Simulation summary

* V_O filled by one H in amorphous In-Zn-O, In:Zn = 1:5: DFT-HSE06 (remark: a learned potential made the glass; not checked against measurements; leaves out levels buried in the valence band; some of its traps are shallow in r2SCAN, and may ionise in a larger cell) standard deviation over sites of the filled Kohn-Sham defect level (charge -1) 0.41 eV
* NbOI2-type phase of monolayer NbOI2, ε_halogen-bridged = +2%, other axis fixed, relaxed from a polar start: DFT-r2SCAN (remark: not checked against measurements) calculated band gap 1.11 eV
* the reaction Ir(CH2CHCHCH2)(Cp)* → Ir(cyclo[CCHCHCHCH])(CH2CHCHCH2)* + H* on Ir(111) precovered with 5.6 CO per nm², 1.61 nm² cell: RPBE//rev-vdW-DF2 (remark: the barrier may be too low, as DFT didn't follow the whole path) energy of the transition state less that on the clean surface, both relative to the gas 0.21 eV
* adsorbate-free anatase TiO2(101), reaction Ti(CH3COO)3* + CH3COOH(g) → Ti(CH3COO)4* + H* (on O) at a top Ti atom (originally bonded to 5 O), 1.55 nm^2 surface supercell: HSE06-D3(BJ)//r2SCAN+rVV10 (remark: not checked against measurements; a state may be metastable; the last uptake includes an O atom's return to its site) reaction energy of the ligand's uptake -1.13 eV
* tetragonal (P42/nmc) ZrO2 with La on 6.25% of the cation sites and compensating vacancies on 1.56% of the O sites, clamped to the polar phase's (111) plane at +1% biaxial strain, in its own lowest orientation, one quasi-random Zr30La2O63 cell: DFT (LDA) (remark: the same calculation in r2SCAN+rVV10 missed its lab check) energy relative to the polar Pca21 film -12.1 meV per formula unit
* HfO2(-111) (monoclinic, hydroxylated, terminal OH 2.3/nm², bridging OH 2.3/nm²), band of the antisymmetric Hf-O stretch of O bonded to three Hf and Mo (mixed with the Hf-O stretch of O bonded to Hf and Mo; Mo-O stretch of O bonded to three Hf and Mo; one mode per cell) at the reacting site after the step O-H* + MoO2Cl2 → O-MoO2Cl* + HCl, supercell cross-section 1.3 nm²: rev-vdW-DF2 (remark: not checked against measurements; the product may have lower forms; less sure, as it couples to atoms that were held) infrared intensity (per cell, field normal to the surface) 0.9 km/mol
* Y-substituted polar orthorhombic HfO2 with Y on 12.5% of cation sites and 3.12% of the O sites vacant to compensate it, (111)-oriented film at 0% epitaxial strain, biaxial, one Hf28Y4O62 special quasirandom structure, uniform switching through the t-phase: HSE06 on r2SCAN+rVV10 geometries (remark: the tetragonal structure is distorted) calculated band gap (at the transition state) 5.75 eV
* bare In0.5Ga0.5As(110), etch step (*AsH)(*Cl)GaCl2 → the surface without it + GaCl3(g) (GaCl3 leaving; once the site has reacted with 3 HCl), 1.46 nm² cell: rev-vdW-DF2//r2SCAN+rVV10 (remark: not checked against measurements; no saddle was found; the alloy is an ordered stand-in) activation barrier 1.41 eV
* CH3C adsorbed on Rh(100), cell cross-section 1.16 nm^2: rev-vdW-DF2 work function (6.9 per nm²) 3.91 eV, mean Bader charge per adsorbate (6.9 per nm²) -0.38 e, work function (7.7 per nm²) 3.81 eV, mean Bader charge per adsorbate (7.7 per nm²) -0.36 e, work function (8.6 per nm²) 3.69 eV, mean Bader charge per adsorbate (8.6 per nm²) -0.35 e
* wz-GaN with a cation-site In concentration of 8.33%, (0001) thin film, in-plane biaxial strain -1%, one Ga44In4N48 quasirandom supercell, homogeneous ferroelectric switching along the path through the planar h-BN-like configuration: DFT-PBEsol (remark: not checked against measurements) switching barrier 590.0 meV per formula unit, energy of the reversed state relative to the start, with the dopants left in place 0.0 meV per formula unit, spontaneous polarization (half the charge switched along c) 135.1 μC/cm²
* amorphous In-Ga-Zn-O (In:Ga:Zn = 2:1:3), Zn atom (bonded to 4 O; 3.95 Å from the defect) at an O vacancy (charge +2; the missing O was bonded to 1 In, 1 Ga and 2 Zn; nearest metals Zn at 2.1 Å, Zn at 2.3 Å, In at 2.4 Å, Ga at 2.4 Å and Zn at 3.3 Å): HSE06 on r2SCAN geometries (remark: such values missed their lab check; a learned potential made the glass) quadrupole coupling C_Q of ⁶⁷Zn 21.5 MHz
* outward diffusion of B at the W(100) surface, 1.2 B atoms/nm², from its most stable site 2.15 to 4.3 Å deep to that up to 2.15 Å deep: rev-vdW-DF2 (remark: not checked against measurements; a lower route may have been missed) overall barrier (without zero-point energy) 1.79 eV, zero-point correction to the barrier -0.04 eV, rate prefactor (300 °C) 9.2e+12 s⁻¹